First-principles data

When beta-silicon nitride (-1.5% uniaxial strain along [0001]) is calculated with PET-OMat-S (machine-learned potential), the energy relative to the unstrained cell is 3.560 meV/atom and the uniaxial stress, positive in tension is -7.286 GPa. We ran DFT (PBEsol) on In4PAsSb2 in R3m (-1% biaxial strain in the (0001) plane) and found that its energy relative to the unstrained cell is 1.970 meV/atom and its mean in-plane stress, positive in tension is -1.033 GPa. We ran r2SCAN meta-GGA on half-Heusler niobium iron antimonide (+2.25% shear strain between [001] and [110]) and found that its energy relative to the unstrained cell is 1.962 meV/atom and its shear stress is 1.617 GPa. We ran DFT (PBE) on matlockite-type BaFCl in P4/nmm (+2.4% biaxial strain in the (001) plane, other dimensions held) and found that its energy relative to the unstrained cell is 6.289 meV/atom and its mean in-plane stress, positive in tension is 1.924 GPa. When SnSi4C5 in I-4m2 (+5.4% shear strain between [100] and [001]) is calculated with DFT (PBE), the energy relative to the unstrained cell is 19.78 meV/atom and the shear stress is 10.16 GPa. We ran DFT-LDA on alpha-Ga2O3 in R-3c (+1.5% uniaxial strain along [1-100]) and found that its energy relative to the unstrained cell is 1.889 meV/atom and its uniaxial stress, positive in tension is 4.174 GPa. When Nb2Ti2CN3 in Pmmm (-1% uniaxial strain along [010]) is calculated with PET-OMAD-S (machine-learned potential), the energy relative to the unstrained cell is 1.848 meV/atom and the uniaxial stress, positive in tension is -5.928 GPa. When lanthanum yttrium oxide in P3m1 (+4.5% biaxial strain in the (10-10) plane) is calculated with MACE-MPA-0+D3(BJ) (machine-learned potential), the energy relative to the unstrained cell is 13.77 meV/atom and the mean in-plane stress, positive in tension is 3.435 GPa. When Ga3InO6 in Cm (+1% biaxial strain in the (010) plane) is calculated with GFN1-xTB (tight binding), the energy relative to the unstrained cell is 1.650 meV/atom and the mean in-plane stress, positive in tension is 2.195 GPa. We ran DFT (PBE) on NbTaK2O6 in P4/mmm (+3.6% shear strain between [001] and [100]) (remark: doubtful: it includes the strain energy of another functional's geometry) and found that its energy relative to the unstrained cell is 5.453 meV/atom. We ran DFT (PBEsol) on MoW2Si6 in C222 (+1.5% uniaxial strain along [100]) and found that its energy relative to the unstrained cell is 3.533 meV/atom and its uniaxial stress, positive in tension is 5.682 GPa. When InLa3 in P63/mmc (-3.6% biaxial strain in the (10-10) plane) is calculated with PET-OMat-S (machine-learned potential), the energy relative to the unstrained cell is 15.13 meV/atom and the mean in-plane stress, positive in tension is -2.200 GPa.